DFT results

bare copper(100), MoCl5 adsorbed on a full inhibitor layer of (dimethylamino)trimethylsilane (bound by SiMe3(NMe2) → SiC5H14N* + ½ H2; 2.0 per nm²), 1.01 nm² cell by r2SCAN+rVV10 (remark: the adsorbed precursor is ionized, so this holds only at about one per cell) -> nearest-neighbour distance from the molecule's Cl to surface Cu 3.10 Å, z-position of the precursor Mo relative to the top heavy atom of the undisturbed layer 0.4 Å, net Bader charge of the adsorbed molecule -0.88 e
amorphous Ta2O5 surface with an OH density of 4.7 nm⁻², MoCl5 adsorbed on a full inhibitor layer of butylphosphonic acid (bound by BuPO3H2 + OH* → PC4H10O3* + H2O; 4.7 per nm²), less one molecule per cell,, 1.27 nm² cell by transition-state theory on r2SCAN+rVV10 (remark: not checked against measurements; one patch of a glass that a learned potential made; the reference layer relaxed to a lower form; the slab has a lower form; with estimated vibrations) -> log10 A (s⁻¹), molecular desorption, 400 °C 17.4
amorphous Si3N4 with surface densities of 4.3 NH2 and 4.3 NH per nm², reaction [C6H5O]* + HfCl4 → Cl* + [C6H5O]HfCl3 at a full inhibitor layer of phenol (bound by phenol → C6H5O* + H*; 1.7 per nm²), 1.16 nm² cell, gas at 10 Pa by transition-state theory on ωB97M-V//r2SCAN+rVV10 (remark: not checked against measurements; its edge-sharing tetrahedra may be unusually reactive; one patch of a glass that a learned potential made; the slab has a lower form; with estimated vibrations) -> decadic logarithm of the rate coefficient in s⁻¹ for reaction out of the adsorbed state at 250 °C -7.4
bare Mo(110), reaction MoCl5 → MoCl4* + Cl* at a full inhibitor layer of pinacolborane (bound by HBpin → BC6H12O2* + ½ H2; 2.6 per nm²), 1.54 nm² cell, gas at 10 Pa by transition-state theory on rev-vdW-DF2//r2SCAN+rVV10 (remark: not checked against measurements; each molecule is taken to wait as the bound ion; from a constrained structure, not a true saddle; other bonds change too; the adsorbed precursor is ionized, so this holds only at about one per cell; the top may be a constrained point on the way into the layer; with estimated vibrations) -> log10 of the net rate per site in s⁻¹ at 250 °C, ignoring competing reactions -5.4, log10 of the net rate per site in s⁻¹ at 400 °C, ignoring competing reactions -1.8, log10 of the net rate per site in s⁻¹ at 550 °C, ignoring competing reactions -1.3
bare tungsten(110), reaction C11H26NSi* + H2O → C11H27NOSi + H* at a full inhibitor layer of (dimethylamino)dimethyl(octyl)silane (bound by SiMe2(nOct)(NMe2) → SiC11H26N* + CH3*; 1.3 per nm²), 1.48 nm² cell, gas at 10 Pa by transition-state theory on r2SCAN+rVV10 (remark: this method missed its lab check on layers' densities and losses; crowded by its periodic images; the reference surface relaxed to a lower form) -> log10 kr (reverse reaction, kr in s⁻¹) at 250 °C -7.3, lg of the reactive collision probability at the surface at 250 °C -13.1
bare W(110) versus aminated monoclinic HfO2(001), with 3.8 bridging NH2 and 3.8 bridging OH per nm², initial uptake of tetrakis(dimethylamido)hafnium with no inhibitor, precursor at 10 Pa by transition-state theory on optB88-vdW//r2SCAN+rVV10 (no better than guessing on published processes) (remark: r2SCAN+rVV10 missed its lab check on sticking probabilities; first steps on ideal surfaces, not a film's selectivity; the slab has a lower form; this approach missed its lab check on selectivity; uptake on W(110) may be too high) -> log10 of the uptake rate on W(110) over that on nitrided HfO2 (150 °C) 0.0, log10 of the uptake rate on W(110) over that on nitrided HfO2 (250 °C) 0.1, log10 of the uptake rate on W(110) over that on nitrided HfO2 (350 °C) 1.2
OH-terminated wz-CoO(0001), 5.7 bridge-bonded OH per nm², a model for cobalt's native oxide, reaction O-[C3H9Si]* + Ru(EtCp)2 → O-Ru(EtCp)* + [C3H9Si]EtCp (Ru(EtCp)2 = bis(ethylcyclopentadienyl)ruthenium) at a full inhibitor layer of (dimethylamino)trimethylsilane (bound by SiMe3(NMe2) + H* → SiC3H9* + C2H7N; 2.8 per nm²), 1.40 nm² cell, gas at 10 Pa by transition-state theory on r2SCAN+rVV10 (remark: not checked against measurements; from a constrained structure, not a true saddle; with estimated vibrations) -> log10 of the prefactor of the reaction from the adsorbed state in s⁻¹ at 250 °C 13.3, decadic logarithm of the rate coefficient in s⁻¹ for reaction out of the adsorbed state at 250 °C -46.6
bare a-Al2O3, reaction [C6H6N]* + Ru(tmm)(CO)3 → [C6H6N]Ru(tmm)(CO)2* + CO (Ru(tmm)(CO)3 = tricarbonyl(trimethylenemethane)ruthenium) at a full inhibitor layer of aniline (bound by aniline → C6H6N* + H*; 2.7 per nm²), less one molecule per cell,, 1.11 nm² cell by ωB97M-V//r2SCAN+rVV10 (remark: not checked against measurements; one patch of a glass that a learned potential made) -> reaction energy from the separated reactants to the adsorbed products 0.57 eV, reaction energy including product desorption, relative to the separated reactants 0.96 eV
hydroxylated m-HfO2(-111) (2.3 terminal OH/nm², 2.3 bridging OH/nm²), reaction O-H* + RuO4 → O-RuO3(OH)*, 1.31 nm² cell, gas at 10 Pa by transition-state theory on optB88-vdW//r2SCAN+rVV10 (remark: r2SCAN+rVV10 missed its lab check on sticking probabilities; a lower path may exist; the adsorbed and transition states count from slightly different forms of the surface; the reference surface relaxed to a lower form; the surface rearranged as it relaxed) -> Ea(from adsorbed state, 250 °C) in the Arrhenius rate law 1.05 eV, decadic logarithm of the rate coefficient in s⁻¹ for reaction out of the adsorbed state at 250 °C 3.0, lg(rf / s⁻¹) per site, reverse reaction excluded, T = 250 °C 0.2
Cu2O(100) model of the Cu native oxide, with 5.6 bridging OH sites per nm², reaction Ru(cymene)(chd) → C16H21Ru* + H* (by C-H scission, and then H2O leaves to the gas, taking the surface's OH with it; Ru(cymene)(chd) = (1,3-cyclohexadiene)(p-cymene)ruthenium), 1.43 nm² cell by HSE06-D3(BJ)//r2SCAN+rVV10 (remark: r2SCAN+rVV10 missed its lab check on barriers; a lower path may exist; crowded by its periodic images) -> activation energy from the adsorbed state 1.73 eV
bare ruthenium(0001), reaction Ir(MeCp)(chd) → C12H14Ir* + H* (by C-H scission; Ir(MeCp)(chd) = (1,3-cyclohexadiene)(methylcyclopentadienyl)iridium), 1.01 nm² cell by r2SCAN+rVV10 (remark: this method missed its lab check on barriers; a higher saddle may lie on the way; crowded by its periodic images) -> transition-state energy referenced to the reactants at infinite separation -2.59 eV
(2×1)-reconstructed Si0.5Ge0.5(100) with each dimer atom capped by one H, reaction GeCl4 → GeCl3* + Cl*, 1.22 nm² cell, gas at 10 Pa by transition-state theory on r2SCAN+rVV10 (remark: this method missed its lab check on sticking probabilities; one random arrangement of the alloy; other bonds change too; with estimated vibrations) -> log10 of the prefactor of the reaction from the adsorbed state in s⁻¹ at 250 °C 12.4, decadic logarithm of the rate coefficient in s⁻¹ for reaction out of the adsorbed state at 250 °C -2.6
disordered RuO2 layer on Ru(0001), with 3.8 OH per nm² (a model of ruthenium's native oxide), reaction O-H* + Ru(tmm)(CO)3 → O-Ru(CO)3(tmm·H)* (Ru(tmm)(CO)3 = tricarbonyl(trimethylenemethane)ruthenium) at a full inhibitor layer of bis(dimethylamino)dimethylsilane (bound by SiMe2(NMe2)2 + H* → SiC4H12N* + C2H7N; 1.9 per nm²), less one molecule per cell,, 1.57 nm² cell by r2SCAN+rVV10 (remark: not checked against measurements; from a constrained structure, not a true saddle; one patch of a glass that a learned potential made; the true top may be higher) -> transition-state energy referenced to the reactants at infinite separation 0.03 eV, TS energy on the inhibited surface relative to that on the uninhibited surface, each at its best site 0.12 eV
amorphous SiO2 surface with an OH density of 4.1 nm⁻², reaction [C7H17NO2Si]H* + Ru(EtCp)2 → [C7H17NO2Si]Ru(EtCp)* + EtCpH (Ru(EtCp)2 = bis(ethylcyclopentadienyl)ruthenium) at a full inhibitor layer of (3-aminopropyl)triethoxysilane (bound by APTES + H* → SiC7H18NO2* + C2H6O; 1.4 per nm²), 1.45 nm² cell, gas at 10 Pa by transition-state theory on HSE06-D3(BJ)//r2SCAN+rVV10 (remark: not checked against measurements; an unconfirmed saddle; one patch of a glass that a learned potential made; the separated products may be too high; the slab has a lower form; with estimated vibrations) -> log10 of the net rate per site in s⁻¹ at 150 °C, ignoring competing reactions -27.1, log10 of the net rate per site in s⁻¹ at 250 °C, ignoring competing reactions -22.5
TiN (100), bare, reaction C2H5* → C2H4 + H* at a full inhibitor layer of iodoethane (bound by EtI → C2H5* + I*; 1.7 per nm²), 1.78 nm² cell by r2SCAN+rVV10 (remark: this method missed its lab check on layers' densities and losses) -> activation energy Ea 1.34 eV, ΔE_rxn to the adsorbed products 0.96 eV, reaction energy including product desorption 1.78 eV, E_des of the gaseous product 0.81 eV
ZnO(0001) (wurtzite, hydroxylated, bridging OH 5.6/nm²), reaction HfCl4 → HfCl3* + Cl* at a full inhibitor layer of aniline (bound by aniline + OH* → C6H6N* + H2O; 4.9 per nm²), less one molecule per cell,, 1.44 nm² cell, gas at 10 Pa by transition-state theory on optB88-vdW//r2SCAN+rVV10 (remark: not checked against measurements; a product has no bond to the surface, and might desorb; a surface atom is drawn up, over an unknown barrier; from a constrained structure, not a true saddle; other bonds change too; the polar slab has an unscreened field; the top may be a constrained point on the way into the layer; with estimated vibrations) -> log10 of the net rate per site in s⁻¹ at 150 °C, ignoring competing reactions -6.4, log10 of the net rate per site in s⁻¹ at 250 °C, ignoring competing reactions -5.4, log10 of the net rate per site in s⁻¹ at 350 °C, ignoring competing reactions -4.7
Ge(100)-(2×1), with one H on each dimer atom, reaction Ge-H* + MoCl5 → Ge-MoCl4* + HCl, 1.28 nm² cell by r2SCAN+rVV10 -> dTS(H–Cl) of the bond formed in the reaction 1.56 Å, dTS(Mo–Ge) of the bond formed in the reaction 2.79 Å, Ge–H separation at the saddle point for the bond that breaks 1.92 Å, Mo–Cl separation at the saddle point for the bond that breaks 2.57 Å, lower limit on the imaginary-mode wavenumber at the TS 331 1/cm, ΔZPE‡ relative to the separated reactants -0.07 eV
amorphous MoO3 with 4.1 OH/nm² (model of the native oxide on Mo), reaction MoCp2H2 → MoH(C5H5)2* + H* (MoCp2H2 = bis(cyclopentadienyl)dihydridomolybdenum), 1.46 nm² cell by r2SCAN+rVV10 (remark: one patch of a glass that a learned potential made) -> ΔZPE‡ relative to the separated reactants 0.06 eV
bare cobalt(0001), reaction Ru(chd)(CO)3 → Ru(CO)3* + chd* (Ru(chd)(CO)3 = tricarbonyl(1,3-cyclohexadiene)ruthenium), 0.84 nm² cell by optB88-vdW//r2SCAN+rVV10 (remark: r2SCAN+rVV10 missed its lab check on barriers; from a constrained structure, not a true saddle) -> activation energy from the adsorbed state 0.89 eV, transition-state energy referenced to the reactants at infinite separation -1.53 eV
Si(110), with one H on each top Si atom, reaction Si-H* + MoOCl4 → Si-Cl* + MoHOCl3, 1.25 nm² cell by r2SCAN+rVV10 -> dTS(Si–Cl) of the bond formed in the reaction 2.76 Å, dTS(Mo–H) of the bond formed in the reaction 1.90 Å, Si–H separation at the saddle point for the bond that breaks 1.63 Å, lower limit on the imaginary-mode wavenumber at the TS 129 1/cm
clean WC(0001) (W-terminated), reaction MoCl5 → MoCl4* + Cl* at a full inhibitor layer of (dimethylamino)trimethylsilane (bound by SiMe3(NMe2) → SiC4H12N* + CH3*; 1.1 per nm²), 0.88 nm² cell, gas at 10 Pa by transition-state theory on rev-vdW-DF2//r2SCAN+rVV10 (remark: not checked against measurements; an upper limit; with estimated vibrations) -> lg of the reactive collision probability at the surface at 400 °C 0.0
amorphous WO3 with 4.1 OH per nm² (a model of tungsten's native oxide), carrying the product of O-H* + Ru(dmbd)(CO)3 → O-Ru(CO)3(dmbd·H)*, reaction Ru(CO)3(dmbd·H)* + H2 → RuH(CO)3(dmbd·H)* + H* (with that H on an atom that held the fragment), 1.46 nm² cell by HSE06-D3(BJ)//r2SCAN+rVV10 (remark: not checked against measurements; a product has no bond to the surface, and might desorb; one patch of a glass that a learned potential made; other bonds change too) -> reaction energy from the separated reactants to the adsorbed products -0.35 eV
clean tetragonal W2N(001) with a β-Mo2N-type structure, reaction Ru(tmm)(CO)3 → Ru(tmm)(CO)2* + CO* (Ru(tmm)(CO)3 = tricarbonyl(trimethylenemethane)ruthenium), 1.46 nm² cell by optB88-vdW//r2SCAN+rVV10 (remark: not checked against measurements; its electronic state is in doubt; the slab has a lower form) -> reaction energy from the separated reactants to the adsorbed products -4.55 eV
GaN(0001) with 0.75 ML OH + 0.25 ML H2O on the surface Ga atoms, reaction O-H* + MoF6 → O-MoF5* + HF, 1.05 nm² cell by ωB97M-V//r2SCAN+rVV10 (remark: not checked against measurements; the polar slab has an unscreened field; the slab has a lower form) -> reaction energy from the separated reactants to the adsorbed products -1.16 eV, reaction energy including product desorption, relative to the separated reactants -0.46 eV, ΔEr for non-interacting reactants going to non-interacting products, with the surface annealed -0.88 eV, E_des of the gaseous product 0.70 eV